Calculated properties

the reaction NH* + O* → OH* + N* on W(110)
functional: optB88-vdW//rev-vdW-DF2
remark: the same calculation in rev-vdW-DF2 missed its lab check
activation barrier with respect to the separately adsorbed reactants: 1.70 eV

reaction CH2CCH* + O* → CHCCH* + OH* on the Mo(110) surface
functional: RPBE//rev-vdW-DF2
activation barrier with respect to the separately adsorbed reactants: 1.72 eV

Langmuir–Hinshelwood step MoOCl4* + H* → MoOCl3* + HCl* on the Si-terminated (10-11) plane of hexagonal-phase MoSi2
functional: r2SCAN+rVV10//rev-vdW-DF2
remark: the same calculation in rev-vdW-DF2 missed its lab check; only an estimate, as no saddle converged
activation barrier with respect to the separately adsorbed reactants: 2.13 eV

reaction Ru(hfac)* + H* → Ru* + Hhfac* on Ru(0001), Hhfac: hexafluoroacetylacetone (enol), hfac: hexafluoroacetylacetonate
functional: r2SCAN+rVV10//rev-vdW-DF2
remark: the same calculation in rev-vdW-DF2 missed its lab check; the saddle is only one stage's, and another may be higher; the barrier may be far too high, as the path may not begin at the reactant's lowest pose; DFT didn't follow the whole path
activation barrier with respect to the separately adsorbed reactants: 2.07 eV

step NH3* + F* → NH2* + HF* on the Ru/Si-terminated (110) facet of RuSi in the CsCl structure
functional: rev-vdW-DF2
remark: this method missed its lab check
activation barrier with respect to the separately adsorbed reactants: 1.47 eV

reaction Ru(acac)3* + H* → Ru(acac)2* + Hacac* on Al-terminated RuAl(100), Hacac: acetylacetone (enol), acac: acetylacetonate
functional: rev-vdW-DF2
remark: this method missed its lab check; the path may rise further; only an estimate, as no saddle converged
activation barrier with respect to the separately adsorbed reactants: 0.17 eV

the reaction CCHCH2CCCH2CHC* + O* → CCHCH2CCCHCHC* + OH* on Rh(211)
functional: optB88-vdW//rev-vdW-DF2
remark: the same calculation in rev-vdW-DF2 missed its lab check
activation barrier with respect to the separately adsorbed reactants: 0.94 eV

the reaction H2O* + O* → 2 OH* on Si-terminated C54-TiSi2(111)
functional: RPBE//rev-vdW-DF2
activation barrier with respect to the separately adsorbed reactants: 0.12 eV

the reaction CH2CHCH* + O* → CH2CCH* + OH* on Cu(111)
functional: RPBE//rev-vdW-DF2
activation barrier with respect to the separately adsorbed reactants: 1.08 eV

surface reaction Nb(CH3)3Cl2(ads) + SiI3(ads) → Nb(CH3)3Cl(ads) + SiClI3(ads) on Si-terminated NbSi2(10-12)
functional: RPBE//rev-vdW-DF2
remark: only an estimate, as no saddle converged
activation barrier with respect to the separately adsorbed reactants: 1.19 eV

reaction of Ti(N(CH3)2)2Cl2* with AlH3* to give Ti(N(CH3)2)2Cl* and AlH3Cl* on Al-terminated γ-TiAl(110)
functional: r2SCAN+rVV10//rev-vdW-DF2
remark: the same calculation in rev-vdW-DF2 missed its lab check; the slab's lower magnetic state isn't used; further bonds break past the saddle
activation barrier with respect to the separately adsorbed reactants: 0.93 eV

Ta(NH)F5(a) + H(a) → Ta(NH)F4(a) + HF(a) on an ε-TaN(10-11) slab terminated by N atoms
functional: rev-vdW-DF2
remark: this method missed its lab check; freeing the products takes more than this barrier; the barrier may be far too high, as the path may not begin at the reactant's lowest pose; only an estimate, as no saddle converged; a reactant or product has no intact minimum
activation barrier with respect to the separately adsorbed reactants: 1.35 eV

the reaction CH2C(O)CCO* + O* → CHC(O)CCO* + OH* on Ir(211)
functional: optB88-vdW//rev-vdW-DF2
remark: the same calculation in rev-vdW-DF2 missed its lab check
activation barrier with respect to the separately adsorbed reactants: 1.85 eV

reaction Al(C2H5)3* + ScBr3* → Al(C2H5)3Br* + ScBr2* on the Al/Sc-terminated Al3Sc(111) surface
functional: optB88-vdW//rev-vdW-DF2
remark: the same calculation in rev-vdW-DF2 missed its lab check; the saddle is only one stage's, and another may be higher; DFT didn't follow the whole path
activation barrier with respect to the separately adsorbed reactants: 1.47 eV

reaction N2H4* + Cl* → NH2NH* + HCl* on the Ni(111) surface
functional: rev-vdW-DF2
remark: this method missed its lab check; probably too high; only an estimate, as no saddle converged
activation barrier with respect to the separately adsorbed reactants: 1.36 eV

surface reaction Al(C2H5)2(ads) + TaF5(ads) → Al(C2H5)2F(ads) + TaF4(ads) on Al-terminated Al3Ta(110)
functional: optB88-vdW//rev-vdW-DF2
remark: the same calculation in rev-vdW-DF2 missed its lab check
activation barrier with respect to the separately adsorbed reactants: 0.00 eV